DFT results

[r2SCAN] La2RuCuZn [P21/m]: unscreened Drude plasma frequency ħω_p = 2.84 eV, smallest principal value of unscreened ħω_p = 2.03 eV, lowest plasmon frequency = 12.05 eV, −ε′/ε″ (633 nm) = 0.12, solar absorptance at zero transmittance = 39 %, VLT (10 nm film) = 20 %
[r2SCAN] Th2RhB10 [Pbam]: unscreened Drude plasma frequency ħω_p = 3.47 eV, smallest principal value of unscreened ħω_p = 2.79 eV, lowest plasmon frequency = 18.01 eV, solar absorptance at zero transmittance = 51 %, VLT (10 nm film) = 43 %, width of the hyperbolic region = 0.00 eV
[r2SCAN+U] Li2UPuF8 [I-4]: magnitude of the U spin magnetic moment with spin-orbit coupling = 2.42 μ_B, magnitude of the Pu spin magnetic moment with spin-orbit coupling = 4.30 μ_B, net spin magnetic moment including spin–orbit interaction = 1.95 μB per formula unit
[r2SCAN+rVV10] Ag1 B2 Br8 Tl1 [R-3]: Vzz(Tl) = -1.26 ×10²¹ V/m², electric field gradient asymmetry η at the thallium nucleus = 0.00, Vzz(Ag) = -1.42 ×10²¹ V/m², electric field gradient asymmetry η at the silver nucleus = 0.00, Vzz(B) = -0.156 ×10²¹ V/m², electric field gradient asymmetry η at the boron nucleus = 0.00
[r2SCAN] H6 K2 O6 Ru1 [P-1]: me*[100] = 3.9 m₀, electron effective mass along a direction 2° from [01−1] = 35 m₀
[r2SCAN+rVV10 shifted to the HSE06 gap] C22H24O16Pr2 [P-1] (remark: 4f levels left out): lowest photon energy with direct absorption coefficient α_dir ≥ 1 μm⁻¹ = 4.68 eV, calculated absorption threshold measured from the band-gap energy = 0.09 eV, lowest photon energy with direct absorption coefficient α_dir ≥ 10 μm⁻¹ = 4.68 eV, α at 589 nm (direct transitions only) = 0.00 per μm, photovoltaic efficiency limit of a 0.5 μm film from direct optical transitions = 0.0 %
[r2SCAN] Bi1 C1 N1 Y3 [P-3m1]: Vzz(N) = 0.04 ×10²¹ V/m²
[r2SCAN shifted to the HSE06 gap] Ca2 Fe1 H8 Sr1 [P-3m1]: refractive index in the long-wavelength limit = 1.90, electronic part of the relative permittivity (εel) = 3.60, real part of the complex refractive index at 589 nm = 1.94, Δn (long-wavelength limit) = 0.036, birefringence Δn at 589 nm = 0.040, νd = 28
[r2SCAN] Cu6 Ti1 Zn1 [C2/m]: elastic tensor component C46 = -7.9 GPa
[r2SCAN] B4 Fe4 Sc1 [P4_2/n]: shortest B–B bond length = 1.71 Å, nearest-neighbour Fe–B distance = 1.99 Å, nearest-neighbour Sc–B distance = 2.62 Å
[r2SCAN] Sr4 Zn1 [I4/m]: average QTAIM atomic volume of Sr = 39.6 Å3, average QTAIM atomic volume of Zn = 65.0 Å3
[r2SCAN] Ba1 Ca2 N4 W1 [Pmn2_1]: pressure coefficient of the band gap dE_g/dP = 46.5 meV/GPa, calculated band gap volume deformation potential = -3.59 eV, incompressibility K = 77.1 GPa
[r2SCAN+U] Cu1 Mo12 O48 Zn11 [P1]: n(O 2p) per atom summed over filled states = 4.9, oxygen 2p band centre (filled states only, valence band top at zero) = -2.30 eV
[r2SCAN] Hf3 Ir12 Ti1 [P4/mmm]: unscreened Drude plasma frequency ħω_p = 5.55 eV, smallest principal value of unscreened ħω_p = 5.10 eV, lowest plasmon frequency = 14.01 eV, solar absorptance at zero transmittance = 40 %, VLT (10 nm film) = 18 %, width of the hyperbolic region = 0.00 eV
[r2SCAN+rVV10 shifted to the HSE06 gap] Br6 In5 Rb1 [C2/m]: refractive index n along [010] at λ = 589 nm = 2.55, refractive index at 589 nm at 16° to the c axis = 2.57, principal refractive index at 589 nm (35° from a) = 2.58
[r2SCAN+rVV10] Ca2 Mg1 Te4 Y1 [P2/m]: elastic tensor component C44 = 39.1 GPa, elastic tensor component C55 = 37.5 GPa, elastic tensor component C66 = 27.9 GPa, elastic tensor component C15 = -11.5 GPa, elastic tensor component C25 = 12.5 GPa, elastic tensor component C35 = 1.5 GPa
[r2SCAN+U] Cr1 O6 V1 W1 [P-31c]: calculated Eg = 0.81 eV
[r2SCAN shifted to the HSE06 gap + SOC] beta-KBiSe2: calculated absorption threshold measured from the band-gap energy = 0.34 eV, lowest photon energy with direct absorption coefficient α_dir ≥ 10 μm⁻¹ = 1.82 eV, α at 589 nm (direct transitions only) = 20 per μm, photovoltaic efficiency limit of a 0.5 μm film from direct optical transitions = 22.7 %
[r2SCAN] Ag2Au6Zn3 [C2/m]: nearest-neighbour Au–Zn distance = 2.67 Å, nearest-neighbour Ag–Zn distance = 2.75 Å
[r2SCAN+U] Cr2PaTiO8 [I-4m2]: fully spin-polarised energy range at the top of the valence band = 1.39 eV, width of the fully spin-polarized energy window above the CBM = 0.42 eV
[r2SCAN shifted to the HSE06 gap] Y14Ge4O29F5 [P1]: refractive index in the long-wavelength limit = 1.88, electronic part of the relative permittivity (εel) = 3.52, real part of the complex refractive index at 589 nm = 2.04, Δn (long-wavelength limit) = 0.056, birefringence Δn at 589 nm = 0.139, lowest photon energy with direct absorption coefficient α_dir ≥ 1 μm⁻¹ = 2.24 eV
[r2SCAN] Al1 Nb1 Ti4 [Cmcm]: E_form = -0.13 eV per atom
[HSE06] O2 Sb2 Sr2 Te3 [C2/m]: calculated Eg = 0.57 eV
[r2SCAN+rVV10] Ce1 Pu2 Rb3 S6 [C2/m]: saturation magnetic polarisation Js = 0.37 T
[r2SCAN] Ba1 Ni1 P2 Ti1 [I-4m2]: convex hull distance ΔE_hull = 8 meV/atom, atomisation energy per atom = 4.79 eV per atom, D_calc = 5.03 g/cm³
[HSE06] Al1 Ce1 K1 S4 [P2_1/m]: calculated lowest direct bandgap = 1.32 eV, calculated fundamental gap including spin–orbit effects = 1.23 eV
[r2SCAN] Cu3 Ru1 Zr4 [P4/mmm]: mean atomic volume = 17.3 A^3/atom
[r2SCAN] Mg1 Pt4 Sc5 [P4/mmm]: nearest-neighbour Sc–Pt distance = 2.81 Å, nearest-neighbour Sc–Mg distance = 3.07 Å
[r2SCAN] K2(PF6)F2 [C2/m]: magnetization M = 0.09 μB per atom
[r2SCAN] La6Co3Cu [P21/m]: intraband plasma frequency = 1.50 eV, root mean square (RMS) electron velocity on the Fermi surface = 2.00 ×10⁵ m/s, bulk resistivity × electron mean free path = 48.2 ×10⁻¹⁶ Ω m², lowest plasma frequency ωp = 1.10 eV, ħω_p (max) = 1.78 eV, ρλ product along the best axis = 35.8 ×10⁻¹⁶ Ω m²
[r2SCAN] Rh2NiSn [I4/mmm]: E_form = -0.29 eV per atom
[r2SCAN+rVV10] Ca3Ga2Sb4 [C2/c]: n(Ga 4s) per atom summed over filled states = 1.1, gallium 4s band centre (filled states only, valence band top at zero) = -7.65 eV, n(Ga 4p) per atom summed over filled states = 2.1, n(Sb 5s) per atom summed over filled states = 1.6, antimony 5s band centre (filled states only, valence band top at zero) = -9.58 eV, n(Sb 5p) per atom summed over filled states = 4.2